At the r2SCAN level, the Mg-Ru-In compound Mg2RuIn (Imm2) shows an unscreened Drude ħω_p of 3.41 eV, a minimum unscreened ħω_p over polarizations of 2.14 eV, a lowest plasmon frequency of 13.75 eV, a total solar absorptance of an opaque surface of 51 %, a visible light transmittance of a 10 nm film of 24 % and a hyperbolic window width of 0.31 eV.
At the r2SCAN level, Ti2Ni2Rh2GaAl (P-4m2) shows an unscreened Drude ħω_p of 2.01 eV, a minimum unscreened ħω_p over polarizations of 1.71 eV, a lowest plasmon frequency of 16.90 eV, a total solar absorptance of an opaque surface of 46 %, a visible light transmittance of a 10 nm film of 16 % and a hyperbolic window width of 0.00 eV.